We ran r2SCAN+U on O12 P3 V2 (P1̄, #2) and found that its formation energy from the elements is -2.41 eV/atom. When Cr1 Ni2 Rh5 (I4/mmm, #139) is calculated with r2SCAN, the formation energy from the elements is -0.05 eV/atom. We ran r2SCAN on C40 VGe₂ (P6₄22, #181) and found that its formation energy from the elements is -0.13 eV/atom. When Ta5S8 (P312) is calculated with r2SCAN+rVV10, the formation energy from the elements is -1.24 eV/atom. We ran r2SCAN+rVV10 on C₈H₁₀BrNO (P1̄, #2) and found that its formation energy from the elements is -0.23 eV/atom. We ran r2SCAN on Ce2Pt9Al16 (Immm) and found that its formation energy from the elements is -1.06 eV/atom. We ran r2SCAN on Al2 Au1 Cu8 (C2/m, #12) and found that its formation energy from the elements is -0.12 eV/atom. We ran r2SCAN on LiYOSe (P4/nmm) and found that its formation energy from the elements is -2.65 eV/atom.